- amorphous Ga2O3, Ga atom (bonded to 5 O at 1.86 to 2.01 Å), defect-free, quenched sample 7: r2SCAN (remark: such values missed their lab check; a learned potential made the glass) C_Q (e²qQ/h) of ⁷¹Ga -6.6 MHz, electric-field-gradient (EFG) asymmetry η 0.56
- amorphous Ga-Zn-O with Ga:Zn = 1:1, Ga atom (bonded to 4 O; 3.85 Å from the defect) at interstitial H (charge -1; as a hydroxyl; nearest metals Zn at 2.5 Å, Zn at 2.6 Å, Zn at 3.0 Å, Ga at 3.0 Å and Zn at 3.2 Å): r2SCAN (remark: such values missed their lab check; a learned potential made the glass; metals trap two of the electrons) C_Q (e²qQ/h) of ⁷¹Ga 6.4 MHz, electric-field-gradient (EFG) asymmetry η 0.81
- amorphous In-Ga-Zn-O (In:Ga:Zn = 1:4:1), Ga atom (bonded to 4 O at 1.83 to 1.93 Å), defect-free, melt-quenched sample 4: r2SCAN (remark: such values missed their lab check; a learned potential made the glass) C_Q (e²qQ/h) of ⁷¹Ga 17.8 MHz, electric-field-gradient (EFG) asymmetry η 0.88
- amorphous Ga-Zn-O with Ga:Zn = 2:1, Ga atom (bonded to 4 O; 2.94 Å from the defect) at interstitial H (charge +1; as a hydroxyl; nearest metals Ga at 2.3 Å, Zn at 2.5 Å, Zn at 2.5 Å, Ga at 2.9 Å and Ga at 3.1 Å): LAK on r2SCAN geometries (remark: such values missed their lab check; a learned potential made the glass) C_Q (e²qQ/h) of ⁷¹Ga -8.1 MHz
- amorphous InGaZnO4 of low density (4.75 g/cm³), Ga atom (bonded to 4 O; 3.60 Å from the defect) at an O vacancy holding two H (charge 0; as two H on metals; the missing O was bonded to 2 In, 1 Ga and 1 Zn; nearest metals In at 2.0 Å, Ga at 2.3 Å, Zn at 2.6 Å, In at 2.6 Å and Zn at 3.5 Å): LAK on r2SCAN geometries (remark: such values missed their lab check; a learned potential made the glass; includes a lasting rearrangement of the glass) C_Q (e²qQ/h) of ⁷¹Ga -17.8 MHz
- amorphous Ga-Zn-O with Ga:Zn = 5:1, Ga atom (bonded to 4 O at 1.81 to 1.90 Å) (the higher in coupling of 2 such), defect-free, melt-quenched sample 7: r2SCAN (remark: such values missed their lab check; a learned potential made the glass) C_Q (e²qQ/h) of ⁷¹Ga 18.6 MHz, electric-field-gradient (EFG) asymmetry η 0.65
- amorphous In-Ga-O with In:Ga = 1:2, Ga atom (with a share of the trapped electrons; neighbours O at 1.86, 1.93 and 2.12 Å; nearest metal In at 2.74 Å; 1.73 Å from the defect) at an O vacancy holding one H (charge -1; as H on metal; the missing O was bonded to 1 In and 2 Ga; nearest metals Ga at 1.7 Å, Ga at 1.9 Å, In at 2.2 Å, In at 3.2 Å and Ga at 3.5 Å): r2SCAN (remark: such values missed their lab check; a learned potential made the glass; the structure isn't a minimum in HSE06; metals trap two of the electrons, and in HSE06 such forms are almost never as stable as charge +1) C_Q (e²qQ/h) of ⁷¹Ga -35.2 MHz, electric-field-gradient (EFG) asymmetry η 0.58
- amorphous In-Ga-Zn-O (In:Ga:Zn = 2:3:1), Ga atom (bonded to 4 O; 3.22 Å from the defect) at an O vacancy holding one H (charge +1; as H on metal; the missing O was bonded to 2 Ga and 1 Zn; nearest metals Ga at 1.7 Å, Zn at 2.2 Å, Ga at 2.2 Å, Zn at 2.8 Å and Ga at 3.2 Å): r2SCAN (remark: such values missed their lab check; a learned potential made the glass; includes a lasting rearrangement of the glass) C_Q (e²qQ/h) of ⁷¹Ga 14.9 MHz, electric-field-gradient (EFG) asymmetry η 0.76
- amorphous In-Ga-O with In:Ga = 1:5, Ga atom (with a share of the trapped electrons; neighbours O at 1.89, 2.05 and 2.08 Å; H at 2.08 Å; nearest metal Ga at 2.77 Å; 1.44 Å from the defect) at an O vacancy holding one H (charge -1; as H on metal; the missing O was bonded to 4 Ga; nearest metals Ga at 1.4 Å, Ga at 1.8 Å, Ga at 2.3 Å, Ga at 2.5 Å and Ga at 3.3 Å): LAK on r2SCAN geometries (remark: such values missed their lab check; a learned potential made the glass; it may ionize in a larger cell; metals trap two of the electrons, and in HSE06 such forms are almost never as stable as charge +1) C_Q (e²qQ/h) of ⁷¹Ga -29.4 MHz, electric-field-gradient (EFG) asymmetry η 0.76
- amorphous In-Ga-Zn oxide (In:Ga:Zn = 3:2:1), Ga atom (with a share of the trapped electrons; neighbours O at 1.89, 1.91 and 1.91 Å; nearest metal In at 2.68 Å; 1.81 Å from the defect) at an O vacancy holding one H (charge -1; as H on metal; the missing O was bonded to 1 In, 2 Ga and 1 Zn; nearest metals Ga at 1.8 Å, In at 1.9 Å, Ga at 2.3 Å, Zn at 2.3 Å and Ga at 3.5 Å): r2SCAN (remark: such values missed their lab check; a learned potential made the glass; metals trap two of the electrons, and in HSE06 such forms are almost never as stable as charge +1) C_Q (e²qQ/h) of ⁷¹Ga -17.2 MHz, electric-field-gradient (EFG) asymmetry η 0.45
- amorphous Ga-Zn-O with Ga:Zn = 1:2, Ga atom (bonded to 4 O; 3.67 Å from the defect) at interstitial H (charge -1; as H on metal; nearest metals Zn at 1.6 Å, Zn at 1.7 Å, Ga at 2.5 Å, Zn at 2.9 Å and Zn at 2.9 Å): r2SCAN (remark: such values missed their lab check; a learned potential made the glass; usually not the lowest form at this charge; includes a lasting rearrangement of the glass) C_Q (e²qQ/h) of ⁷¹Ga -25.1 MHz, electric-field-gradient (EFG) asymmetry η 0.66
- amorphous In-Ga-Zn-O (In:Ga:Zn = 2:1:3), Ga atom (bonded to 4 O at 1.78 to 1.92 Å), defect-free, melt-quenched sample 7: r2SCAN (remark: such values missed their lab check; a learned potential made the glass) C_Q (e²qQ/h) of ⁷¹Ga 18.6 MHz, electric-field-gradient (EFG) asymmetry η 0.79